* Pb6Te3Se2S (Pmm2): LDA (remark: doubtful: the cell and its end members may not have kept one structure) energy of mixing from Pb2TeSe and Pb2TeS in the Pmmm structure 2.816 meV/atom
* Pb6Te3SeS2 (Pmmm): GAM (remark: doubtful: the cell and its end members may not have kept one structure) energy of mixing from Pb2TeSe and Pb2TeS in the Pmmm structure 7.27 meV/atom